Relaxed structures from a DFT study of S substituting for Mo at the coincidence interface of tetragonal MoSi2(110) with TiN(001)

They can include metastable forms and reference structures, such as a clean host or a free molecule. Learned potentials proposed many of the starting structures, and made any amorphous part.

A periodic cell (Mo35N48SSi72Ti48), relaxed in r2SCAN with the first 42 atoms held:
204
Lattice="9.0347 0 0 -2.2909 11.755 0 0 0 22.8702" pbc="T T T"
N 0.234 2.967 19.016
N 0.354 5.9 19.038
N 3.402 5.889 19.049
N 6.381 5.885 19.012
N 0.542 8.801 19.038
N 3.549 8.817 19.012
N 6.528 8.812 19.049
N 0.661 11.735 19.016
Ti 1.741 4.432 19.087
Ti 7.868 4.49 19.138
Ti 1.939 7.335 19.089
Ti -1.043 7.367 19.089
Ti 2.062 10.212 19.138
Ti -0.845 10.27 19.087
N 3.169 2.986 19.243
N 6.285 2.974 19.232
Ti 4.832 4.366 19.161
Ti 5.098 10.336 19.161
N -2.274 11.716 19.243
N 3.646 11.728 19.232
Ti 4.453 1.367 19.298
Ti 7.768 1.58 19.298
Ti 4.965 7.351 19.362
Ti 1.593 1.473 19.489
Mo 2.753 3.388 21.63
Mo -1.858 11.313 21.63
Si 2.808 0.728 21.701
Si 0.378 2.219 21.701
Mo 7.155 3.436 21.716
Si 0.463 4.779 21.66
Si 2.681 6.054 21.713
Si 7.207 6.079 21.724
Si 2.723 8.623 21.724
Si 7.25 8.648 21.713
Si 0.433 9.923 21.66
Mo 2.775 11.266 21.716
Si 7.232 0.849 21.844
Si 4.989 2.098 21.844
Si 4.942 4.861 21.774
Si 4.988 9.841 21.774
Mo 0.448 7.351 21.876
Mo 4.965 7.351 21.97
Si 1.559 0.188 1.06
Si 6.082 0.168 1.12
Mo 3.816 1.484 1.092
Mo 8.359 1.514 1.093
Si 1.583 2.81 1.064
Si 6.093 2.829 1.12
Si -0.715 4.122 1.071
Si 3.791 4.099 1.07
Mo 1.553 5.388 1.127
Si -0.699 6.726 1.117
Si 1.547 8.028 1.118
Mo -0.705 9.365 1.124
Si 1.564 10.629 1.072
Si 6.092 10.654 1.069
Mo 6.078 5.388 1.156
Si 3.795 6.727 1.164
Si 6.087 8.026 1.165
Mo 3.805 9.364 1.154
Si 2.686 0.871 3.364
Si 7.215 0.881 3.367
Si 0.413 2.176 3.37
Si 4.919 2.164 3.367
Mo 2.673 3.472 3.367
Mo 7.197 3.466 3.368
Si 0.42 4.789 3.363
Si 4.93 4.791 3.362
Si 2.645 6.081 3.387
Si 7.167 6.086 3.384
Mo 0.402 7.399 3.388
Mo 4.918 7.402 3.397
Si 2.668 8.707 3.382
Si 7.194 8.718 3.382
Si 0.386 10.007 3.369
Si 4.911 10.005 3.368
Mo -1.864 11.328 3.361
Mo 2.647 11.324 3.372
Si 1.522 0.243 5.618
Si 6.043 0.232 5.61
Mo 3.78 1.548 5.621
Mo 8.315 1.546 5.633
Si 1.541 2.862 5.632
Si 6.045 2.86 5.605
Si -0.74 4.155 5.616
Mo 1.516 5.459 5.647
Mo 6.033 5.459 5.617
Si -0.736 6.777 5.628
Si 3.782 6.766 5.642
Si 6.022 8.068 5.65
Mo -0.758 9.394 5.645
Mo 3.774 9.376 5.638
Si 1.51 10.69 5.615
Si 6.045 10.701 5.619
Si 3.773 4.151 5.655
Si 1.484 8.062 5.663
Mo 7.168 3.483 7.826
Si 7.102 6.114 7.83
Si 4.888 10.058 7.849
Mo 2.596 11.388 7.844
Si 2.661 0.914 7.9
Si 7.181 0.935 7.871
Si 0.38 2.235 7.924
Si 4.884 2.207 7.859
Mo 2.642 3.509 7.916
Si 0.352 4.87 7.92
Si 2.607 6.129 7.93
Mo 4.875 7.445 7.903
Mo 0.347 7.466 7.904
Si 2.607 8.767 7.865
Si 0.327 10.054 7.906
Mo -1.889 11.39 7.913
Si 4.942 4.856 7.994
Si 7.164 8.729 7.973
Si 6.018 0.263 9.997
Si 5.94 2.99 10.002
Mo 3.718 9.487 9.962
Mo 3.813 1.55 10.137
Si -0.722 4.197 10.063
Si 3.743 4.2 10.142
Mo 1.441 5.505 10.101
Si 1.504 8.174 10.106
Si 5.92 8.33 10.12
Si 1.523 10.73 10.065
Si 5.965 10.804 10.085
Si 1.468 0.394 10.16
Mo 8.214 1.619 10.22
Si 1.582 2.881 10.199
Si 3.623 6.937 10.172
Mo -0.796 9.53 10.261
S 6.766 5.808 10.513
Si -0.536 7.086 10.828
Ti 0.653 11.713 12.427
Ti 0.254 2.978 12.526
N 4.594 1.427 12.631
N 7.709 1.467 12.595
Ti -2.197 11.742 12.55
Ti 3.182 2.918 12.737
Ti 6.285 2.868 12.709
Ti 3.432 5.827 12.657
N -0.982 7.273 12.735
Ti 3.598 8.685 12.734
N -0.849 10.166 12.658
Ti 3.641 11.6 12.699
N 1.608 1.45 12.842
N 1.836 4.415 12.843
N 4.856 4.365 12.814
N 5.027 7.285 12.823
Ti 0.672 8.843 12.835
Ti 6.565 8.787 12.759
N 2.132 10.249 12.796
N 5.191 10.262 12.798
N 7.841 4.354 12.864
Ti 0.494 5.845 12.893
Ti 6.374 5.792 12.874
N 2.028 7.318 12.87
Ti 1.607 1.444 14.816
Ti 7.646 1.428 14.831
N 3.586 8.807 14.844
N 6.591 8.797 14.839
N -2.269 11.734 14.82
N 0.729 11.738 14.837
N 3.753 11.74 14.844
Ti 4.619 1.431 14.851
N 0.211 2.903 14.852
N 3.216 2.899 14.865
N 6.221 2.887 14.871
Ti 7.807 4.339 14.893
Ti 1.819 4.376 14.923
Ti 4.815 4.355 14.904
N 3.414 5.841 14.878
N 6.418 5.837 14.897
N 0.399 5.852 14.894
Ti -1.012 7.325 14.877
Ti 2.016 7.33 14.921
Ti 5.003 7.317 14.86
N 0.569 8.8 14.855
Ti -0.858 10.291 14.881
Ti 2.173 10.287 14.863
Ti 5.165 10.28 14.863
Ti 0.01 0.007 17.026
Ti 3.016 0.028 17.018
Ti 6.023 0.006 17.01
N 1.601 1.456 17.016
Ti 0.179 2.874 17.025
Ti 3.205 2.912 17.008
Ti 6.226 2.899 17.047
N 1.803 4.391 17.033
N 7.821 4.382 17.041
Ti 0.38 5.864 16.97
Ti 3.437 5.891 17.035
Ti 6.377 5.875 16.987
N -1.044 7.347 17
N 1.976 7.335 17.023
N 4.981 7.34 17.021
Ti 0.553 8.826 16.957
Ti 3.586 8.793 16.997
Ti 6.539 8.803 16.996
N -0.877 10.282 16.994
N 2.137 10.289 17.024
N 5.155 10.295 17.042
N 7.63 1.449 17.057
N 4.614 1.458 17.067
N 4.805 4.375 17.058

A periodic cell (Mo35N48SSi72Ti48), relaxed in r2SCAN with the first 42 atoms held:
204
Lattice="9.0347 0 0 -2.2909 11.755 0 0 0 22.8702" pbc="T T T"
N 0.234 2.967 19.016
N 0.354 5.9 19.038
N 3.402 5.889 19.049
N 6.381 5.885 19.012
N 0.542 8.801 19.038
N 3.549 8.817 19.012
N 6.528 8.812 19.049
N 0.661 11.735 19.016
Ti 1.741 4.432 19.087
Ti 7.868 4.49 19.138
Ti 1.939 7.335 19.089
Ti -1.043 7.367 19.089
Ti 2.062 10.212 19.138
Ti -0.845 10.27 19.087
N 3.169 2.986 19.243
N 6.285 2.974 19.232
Ti 4.832 4.366 19.161
Ti 5.098 10.336 19.161
N -2.274 11.716 19.243
N 3.646 11.728 19.232
Ti 4.453 1.367 19.298
Ti 7.768 1.58 19.298
Ti 4.965 7.351 19.362
Ti 1.593 1.473 19.489
Mo 2.753 3.388 21.63
Mo -1.858 11.313 21.63
Si 2.808 0.728 21.701
Si 0.378 2.219 21.701
Mo 7.155 3.436 21.716
Si 0.463 4.779 21.66
Si 2.681 6.054 21.713
Si 7.207 6.079 21.724
Si 2.723 8.623 21.724
Si 7.25 8.648 21.713
Si 0.433 9.923 21.66
Mo 2.775 11.266 21.716
Si 7.232 0.849 21.844
Si 4.989 2.098 21.844
Si 4.942 4.861 21.774
Si 4.988 9.841 21.774
Mo 0.448 7.351 21.876
Mo 4.965 7.351 21.97
Si 1.567 0.198 1.061
Si 6.089 0.18 1.122
Mo 3.824 1.496 1.096
Mo 8.366 1.523 1.097
Si 1.591 2.82 1.063
Si 6.101 2.839 1.121
Si -0.707 4.131 1.073
Si 3.801 4.108 1.075
Mo 1.562 5.397 1.128
Si -0.69 6.736 1.119
Si 1.555 8.039 1.116
Mo -0.696 9.377 1.126
Si 1.573 10.641 1.073
Si 6.101 10.664 1.069
Mo 6.087 5.398 1.161
Si 3.805 6.738 1.162
Si 6.096 8.038 1.162
Mo 3.815 9.375 1.158
Si 2.701 0.892 3.372
Si 7.232 0.901 3.375
Si 0.429 2.192 3.371
Si 4.937 2.187 3.377
Mo 2.69 3.49 3.371
Mo 7.213 3.489 3.379
Si 0.437 4.809 3.361
Si 4.953 4.812 3.375
Si 2.663 6.1 3.37
Si 7.188 6.109 3.383
Mo 0.419 7.42 3.39
Mo 4.938 7.419 3.4
Si 2.684 8.731 3.38
Si 7.213 8.737 3.383
Si 0.404 10.026 3.367
Si 4.925 10.027 3.368
Mo -1.845 11.345 3.369
Mo 2.659 11.352 3.375
Si 1.541 0.266 5.63
Si 6.065 0.264 5.613
Mo 3.795 1.587 5.644
Mo 8.339 1.566 5.638
Si 1.549 2.88 5.641
Si -0.729 4.175 5.608
Si 3.791 4.176 5.624
Mo 1.543 5.482 5.634
Mo 6.069 5.493 5.645
Si -0.713 6.809 5.649
Si 3.807 6.802 5.639
Si 6.047 8.1 5.642
Mo 3.787 9.417 5.62
Si 1.533 10.72 5.619
Si 6.062 10.728 5.622
Si 6.086 2.893 5.654
Si 1.519 8.088 5.653
Mo -0.725 9.409 5.662
Si 0.413 4.827 7.792
Si 4.894 10.089 7.843
Si 2.678 0.951 7.915
Si 7.211 0.985 7.885
Si 4.91 2.235 7.865
Mo 2.652 3.546 7.939
Mo 7.19 3.538 7.868
Si 4.92 4.873 7.879
Si 2.669 6.138 7.894
Si 7.186 6.168 7.943
Mo 0.403 7.477 7.945
Mo 4.888 7.492 7.86
Si 2.643 8.771 7.88
Si 0.355 10.099 7.91
Mo -1.875 11.416 7.92
Mo 2.628 11.415 7.851
Si 0.376 2.279 7.996
Si 7.182 8.786 7.958
Si 6.064 0.263 10.018
Si 5.938 3.019 9.999
Mo 6.005 5.613 10.002
Mo 3.718 9.491 9.974
Si 5.913 8.248 10.094
Si 1.537 10.832 10.069
Si 5.963 10.821 10.083
Si 1.484 0.411 10.171
Mo 3.869 1.581 10.162
Si 1.62 2.854 10.228
Si 3.735 4.245 10.19
Si 3.846 6.965 10.165
Si 1.443 8.412 10.176
Mo -0.812 9.598 10.243
Mo 8.235 1.667 10.251
S 0.8 6.231 10.252
Si -1.173 7.118 10.846
Si 7.751 4.182 10.919
Ti 3.455 5.755 12.416
Ti -2.21 11.722 12.534
N 7.663 1.417 12.65
Ti 3.164 2.937 12.636
Ti 0.669 11.712 12.551
N 4.567 1.397 12.659
Ti 0.291 2.887 12.685
N 7.83 4.34 12.735
N -1.058 7.226 12.678
Ti 3.522 8.634 12.735
N -0.877 10.154 12.68
Ti 3.642 11.555 12.72
Ti 6.144 2.729 12.782
Ti 6.294 5.782 12.815
N 2.011 7.259 12.831
N 4.978 7.277 12.844
Ti 0.621 8.817 12.812
Ti 6.539 8.842 12.811
N 2.111 10.209 12.804
N 5.17 10.248 12.797
N 1.609 1.421 12.854
N 4.81 4.303 12.88
N 1.803 4.411 12.85
Ti 0.543 5.872 12.871
Ti 7.632 1.4 14.84
N 0.198 2.889 14.845
Ti 7.81 4.347 14.849
N 0.545 8.773 14.844
N 3.56 8.781 14.849
N 6.565 8.779 14.849
N 0.713 11.712 14.827
N 6.75 11.715 14.841
Ti 1.598 1.423 14.857
Ti 4.588 1.411 14.892
N 3.196 2.88 14.879
N 6.205 2.87 14.87
Ti 1.808 4.357 14.916
Ti 4.792 4.357 14.92
N 0.376 5.837 14.865
N 3.392 5.821 14.895
N 6.383 5.816 14.86
Ti -1.067 7.292 14.864
Ti 1.991 7.29 14.913
Ti 4.966 7.287 14.873
Ti -0.877 10.275 14.891
Ti 2.149 10.257 14.869
Ti 5.141 10.257 14.884
N 3.728 11.718 14.866
Ti 3.014 0.017 17.011
Ti 9.033 0 17.042
N 1.595 1.45 17.026
Ti 0.164 2.877 17.008
Ti 6.216 2.889 17.033
N 1.796 4.387 17.028
N 7.809 4.378 17.016
Ti 0.371 5.855 16.952
Ti 3.429 5.882 17.044
Ti 6.379 5.86 16.983
N -1.052 7.337 16.991
N 1.966 7.324 17.017
N 4.97 7.327 17.025
Ti 0.542 8.812 16.956
Ti 3.571 8.784 17.002
Ti 6.525 8.788 16.982
N -0.886 10.272 17
N 2.128 10.275 17.024
N 5.146 10.285 17.048
Ti 3.722 11.745 17.026
N 7.62 1.44 17.061
N 4.606 1.452 17.077
Ti 3.194 2.907 17.054
N 4.793 4.366 17.068

A periodic cell (Mo35N48SSi72Ti48), relaxed in r2SCAN with the first 42 atoms held:
204
Lattice="9.0347 0 0 -2.2909 11.755 0 0 0 22.8702" pbc="T T T"
N 0.234 2.967 19.016
N 0.354 5.9 19.038
N 3.402 5.889 19.049
N 6.381 5.885 19.012
N 0.542 8.801 19.038
N 3.549 8.817 19.012
N 6.528 8.812 19.049
N 0.661 11.735 19.016
Ti 1.741 4.432 19.087
Ti 7.868 4.49 19.138
Ti 1.939 7.335 19.089
Ti -1.043 7.367 19.089
Ti 2.062 10.212 19.138
Ti -0.845 10.27 19.087
N 3.169 2.986 19.243
N 6.285 2.974 19.232
Ti 4.832 4.366 19.161
Ti 5.098 10.336 19.161
N -2.274 11.716 19.243
N 3.646 11.728 19.232
Ti 4.453 1.367 19.298
Ti 7.768 1.58 19.298
Ti 4.965 7.351 19.362
Ti 1.593 1.473 19.489
Mo 2.753 3.388 21.63
Mo -1.858 11.313 21.63
Si 2.808 0.728 21.701
Si 0.378 2.219 21.701
Mo 7.155 3.436 21.716
Si 0.463 4.779 21.66
Si 2.681 6.054 21.713
Si 7.207 6.079 21.724
Si 2.723 8.623 21.724
Si 7.25 8.648 21.713
Si 0.433 9.923 21.66
Mo 2.775 11.266 21.716
Si 7.232 0.849 21.844
Si 4.989 2.098 21.844
Si 4.942 4.861 21.774
Si 4.988 9.841 21.774
Mo 0.448 7.351 21.876
Mo 4.965 7.351 21.97
Si 1.569 0.173 1.056
Si 6.093 0.155 1.117
Mo 3.826 1.472 1.084
Mo 8.369 1.5 1.086
Si 1.592 2.796 1.058
Si 6.104 2.816 1.114
Si -0.704 4.108 1.071
Si 3.804 4.086 1.069
Mo 1.564 5.375 1.119
Mo 6.09 5.374 1.149
Si -0.688 6.711 1.114
Si 1.559 8.014 1.115
Mo 3.816 9.35 1.147
Mo -0.695 9.351 1.117
Si 1.574 10.616 1.069
Si 6.102 10.639 1.066
Si 3.805 6.712 1.16
Si 6.099 8.014 1.162
Mo 2.692 3.446 3.345
Mo -1.844 11.3 3.35
Si 2.709 0.844 3.356
Si 7.233 0.853 3.361
Si 0.431 2.147 3.357
Si 4.944 2.138 3.353
Mo 7.217 3.441 3.361
Si 0.439 4.762 3.36
Si 4.955 4.766 3.361
Si 2.667 6.054 3.377
Si 7.192 6.062 3.374
Mo 0.423 7.373 3.376
Mo 4.941 7.373 3.387
Si 2.69 8.682 3.375
Si 7.215 8.69 3.378
Si 0.408 9.98 3.356
Si 4.93 9.979 3.363
Mo 2.668 11.298 3.353
Si 1.554 0.195 5.6
Si 6.072 0.196 5.601
Mo 3.817 1.508 5.585
Mo 8.342 1.496 5.612
Si 1.56 2.812 5.6
Si 6.073 2.815 5.635
Si -0.724 4.109 5.613
Si 3.798 4.106 5.6
Mo 1.544 5.416 5.626
Mo 6.072 5.416 5.612
Si -0.702 6.734 5.63
Si 3.813 6.735 5.637
Si 1.524 8.024 5.633
Si 6.05 8.029 5.64
Mo 3.792 9.348 5.618
Mo -0.725 9.353 5.631
Si 1.539 10.649 5.599
Si 6.071 10.659 5.613
Si 2.731 0.876 7.798
Mo 2.639 3.482 7.831
Si 4.917 4.793 7.838
Si 4.924 9.975 7.842
Mo 2.661 11.296 7.816
Si 7.204 0.87 7.867
Si 4.867 2.13 7.947
Si 0.403 2.165 7.883
Mo 7.186 3.44 7.865
Si 0.398 4.785 7.892
Si 2.641 6.081 7.921
Si 7.175 6.087 7.89
Mo 0.395 7.395 7.879
Mo 4.929 7.389 7.864
Si 2.659 8.682 7.884
Si 7.204 8.705 7.935
Si 0.394 10.012 7.902
Mo -1.84 11.346 7.909
Si 6.01 0.163 10.009
Si 5.95 2.871 10.014
Si 3.763 4.201 10.046
Mo 6.04 5.425 9.996
Mo 3.797 9.329 9.993
Si 1.422 2.864 10.079
Mo 1.486 5.402 10.104
Mo -0.711 9.418 10.148
Si 1.62 10.513 10.083
Si 5.951 10.614 10.064
Mo 8.21 1.552 10.223
Si 8.202 4.183 10.151
Si -0.712 6.752 10.2
Si 3.778 6.786 10.18
Si 1.505 8.001 10.194
Si 6.07 7.971 10.192
Si 1.222 0.168 10.259
S 3.115 1.317 10.48
Ti 3.194 2.903 12.371
Ti 0.63 11.68 12.403
Ti 0.278 2.986 12.532
N 7.69 1.487 12.624
Ti 6.287 2.989 12.697
Ti 3.413 5.811 12.707
Ti 6.443 5.939 12.695
Ti 3.53 8.714 12.704
Ti -2.257 11.743 12.666
Ti 3.655 11.653 12.681
N 4.65 1.477 12.826
N 1.843 4.42 12.825
N 7.864 4.428 12.812
Ti 0.391 5.89 12.806
N -1.05 7.325 12.828
N 1.994 7.34 12.84
Ti 0.565 8.797 12.844
Ti 6.56 8.831 12.785
N -0.866 10.204 12.77
N 2.108 10.265 12.841
N 5.162 10.297 12.821
N 1.618 1.471 12.88
N 4.798 4.354 12.853
N 4.984 7.334 12.89
Ti 1.622 1.465 14.82
Ti 4.624 1.484 14.825
Ti 7.642 1.46 14.84
N 0.208 2.926 14.841
N 0.012 0.002 14.851
N 3.013 -0.001 14.868
N 6.029 0.013 14.867
N 3.216 2.928 14.92
N 6.229 2.922 14.861
Ti 1.81 4.378 14.895
Ti 4.815 4.387 14.871
Ti 7.808 4.373 14.862
N 0.388 5.864 14.855
N 3.394 5.856 14.859
N 6.397 5.857 14.852
Ti -1.055 7.325 14.905
Ti 1.991 7.337 14.909
Ti 4.982 7.335 14.863
N 0.549 8.809 14.868
N 3.563 8.823 14.854
N 6.569 8.819 14.861
Ti -0.872 10.299 14.905
Ti 2.154 10.314 14.869
Ti 5.13 10.293 14.882
Ti 0.008 0.021 17.019
Ti 3.02 0.04 17.03
Ti 6.015 0.026 17.049
N 1.603 1.47 17.033
Ti 0.18 2.894 17.018
Ti 6.223 2.918 17.046
N 1.798 4.397 17.023
N 7.815 4.397 17.024
Ti 0.374 5.868 16.964
Ti 3.429 5.892 17.021
Ti 6.375 5.88 17.013
N 1.966 7.339 17.018
N 4.972 7.345 17.022
N -1.054 7.351 17.018
Ti 0.542 8.825 16.962
Ti 3.567 8.803 17.015
Ti 6.52 8.799 17.005
N -0.883 10.291 17.016
N 2.132 10.296 17.032
N 5.144 10.305 17.049
N 4.609 1.473 17.092
N 7.626 1.463 17.064
Ti 3.196 2.915 17.071
N 4.8 4.384 17.059

A periodic cell (Mo35N48SSi72Ti48), relaxed in r2SCAN with the first 42 atoms held:
204
Lattice="9.0347 0 0 -2.2909 11.755 0 0 0 22.8702" pbc="T T T"
N 0.234 2.967 19.016
N 0.354 5.9 19.038
N 3.402 5.889 19.049
N 6.381 5.885 19.012
N 0.542 8.801 19.038
N 3.549 8.817 19.012
N 6.528 8.812 19.049
N 0.661 11.735 19.016
Ti 1.741 4.432 19.087
Ti 7.868 4.49 19.138
Ti 1.939 7.335 19.089
Ti -1.043 7.367 19.089
Ti 2.062 10.212 19.138
Ti -0.845 10.27 19.087
N 3.169 2.986 19.243
N 6.285 2.974 19.232
Ti 4.832 4.366 19.161
Ti 5.098 10.336 19.161
N -2.274 11.716 19.243
N 3.646 11.728 19.232
Ti 4.453 1.367 19.298
Ti 7.768 1.58 19.298
Ti 4.965 7.351 19.362
Ti 1.593 1.473 19.489
Mo 2.753 3.388 21.63
Mo -1.858 11.313 21.63
Si 2.808 0.728 21.701
Si 0.378 2.219 21.701
Mo 7.155 3.436 21.716
Si 0.463 4.779 21.66
Si 2.681 6.054 21.713
Si 7.207 6.079 21.724
Si 2.723 8.623 21.724
Si 7.25 8.648 21.713
Si 0.433 9.923 21.66
Mo 2.775 11.266 21.716
Si 7.232 0.849 21.844
Si 4.989 2.098 21.844
Si 4.942 4.861 21.774
Si 4.988 9.841 21.774
Mo 0.448 7.351 21.876
Mo 4.965 7.351 21.97
Si 1.567 0.212 1.062
Si 6.09 0.194 1.122
Mo 3.823 1.507 1.092
Mo 8.365 1.537 1.092
Si 1.59 2.832 1.066
Si 6.099 2.851 1.123
Si -0.707 4.142 1.076
Si 3.8 4.119 1.079
Mo 1.56 5.409 1.124
Si -0.693 6.746 1.119
Si 1.554 8.051 1.114
Mo -0.697 9.389 1.119
Mo 3.815 9.387 1.15
Si 1.571 10.652 1.073
Si 6.101 10.677 1.069
Mo 6.086 5.408 1.157
Si 3.803 6.748 1.164
Si 6.095 8.05 1.162
Si 2.701 0.915 3.374
Si 7.232 0.925 3.376
Si 0.429 2.216 3.374
Si 4.936 2.209 3.379
Mo 2.69 3.508 3.364
Mo 7.211 3.51 3.377
Si 0.434 4.83 3.37
Si 4.95 4.833 3.381
Si 2.662 6.122 3.372
Si 7.184 6.129 3.381
Mo 0.417 7.444 3.376
Mo 4.936 7.44 3.393
Si 2.685 8.752 3.374
Si 7.21 8.759 3.382
Si 0.403 10.05 3.363
Si 4.929 10.05 3.358
Mo -1.847 11.372 3.356
Mo 2.662 11.373 3.367
Si 1.542 0.301 5.628
Si 6.068 0.297 5.611
Mo 3.795 1.616 5.64
Mo 8.341 1.597 5.639
Si 1.547 2.916 5.648
Si -0.726 4.21 5.625
Si 3.782 4.21 5.63
Mo 1.54 5.505 5.613
Mo 6.06 5.522 5.641
Si -0.724 6.832 5.629
Si 3.797 6.827 5.649
Si 1.519 8.124 5.626
Si 6.043 8.123 5.643
Mo -0.736 9.457 5.634
Mo 3.794 9.451 5.604
Si 1.534 10.756 5.613
Si 6.068 10.756 5.613
Si 6.084 2.927 5.659
Si 0.412 4.949 7.841
Mo 0.413 7.566 7.802
Si 2.658 8.834 7.827
Si 4.911 10.125 7.83
Mo 2.636 11.466 7.847
Si 2.677 0.984 7.917
Si 7.22 1.024 7.881
Si 4.911 2.274 7.874
Mo 2.652 3.575 7.936
Mo 7.178 3.575 7.878
Si 4.903 4.912 7.875
Mo 4.881 7.521 7.874
Si 7.197 8.807 7.947
Si 0.368 10.129 7.895
Mo -1.866 11.447 7.924
Si 0.379 2.349 7.995
Si 2.588 6.185 7.971
Si 7.221 6.195 7.982
Si 6.088 0.293 10.002
Si 5.956 3.046 10.011
Mo 5.949 5.625 10.021
Si 1.51 8.351 10.026
Mo 3.76 9.54 9.956
Si 3.72 6.991 10.132
Si 5.909 8.231 10.101
Si 1.573 10.793 10.064
Si 6.004 10.824 10.075
Si 1.492 0.397 10.175
Mo 3.88 1.574 10.187
Mo 8.247 1.697 10.247
Si 1.63 2.843 10.243
Si 3.735 4.244 10.182
Mo -0.757 9.538 10.26
S 0.528 5.536 10.542
Si -1.134 7.066 10.818
Si 7.812 4.239 10.893
Ti 3.466 5.75 12.386
Ti -2.208 11.704 12.515
Ti 0.653 11.686 12.488
N 4.554 1.382 12.642
N 7.662 1.406 12.642
Ti 3.151 2.921 12.645
N 7.823 4.307 12.743
N -1.063 7.199 12.679
Ti 3.534 8.625 12.712
N -0.876 10.124 12.658
Ti 3.635 11.541 12.699
Ti 6.123 2.71 12.775
Ti 0.269 2.843 12.753
Ti 6.313 5.759 12.778
N 2.003 7.236 12.804
N 4.975 7.257 12.846
Ti 0.633 8.776 12.788
Ti 6.53 8.818 12.789
N 2.105 10.189 12.793
N 5.168 10.233 12.793
N 1.608 1.396 12.865
N 4.798 4.282 12.888
N 1.817 4.374 12.915
Ti 0.545 5.836 12.895
Ti 7.625 1.38 14.843
N 0.543 8.758 14.832
N 3.56 8.769 14.841
N 6.564 8.763 14.833
N 0.713 11.696 14.83
N 6.747 11.697 14.841
Ti 1.597 1.398 14.869
Ti 4.591 1.397 14.888
N 0.192 2.87 14.856
N 3.196 2.863 14.897
N 6.204 2.856 14.867
Ti 4.79 4.346 14.915
Ti 7.786 4.323 14.872
Ti 1.821 4.352 14.937
N 0.368 5.814 14.898
N 3.391 5.812 14.901
N 6.382 5.804 14.854
Ti -1.062 7.281 14.861
Ti 1.996 7.29 14.917
Ti 4.963 7.265 14.864
Ti 2.14 10.243 14.854
Ti 5.137 10.243 14.873
Ti -0.875 10.257 14.883
N 3.722 11.7 14.859
Ti 3.01 0.007 17.013
N 1.595 1.441 17.034
Ti 0.165 2.872 16.998
Ti 6.216 2.882 17.037
N 1.798 4.379 17.042
N 7.806 4.373 17.022
Ti 0.368 5.847 16.963
Ti 3.43 5.878 17.044
Ti 6.378 5.854 16.99
N -1.054 7.332 16.991
N 1.966 7.319 17.018
N 4.97 7.323 17.02
Ti 0.541 8.806 16.952
Ti 3.571 8.78 17.002
Ti 6.525 8.782 16.98
N -0.888 10.265 16.995
N 2.127 10.268 17.019
N 5.145 10.277 17.044
Ti 3.72 11.734 17.024
Ti 6.739 11.745 17.041
N 4.605 1.442 17.074
N 7.617 1.431 17.063
Ti 3.195 2.897 17.068
N 4.794 4.36 17.069
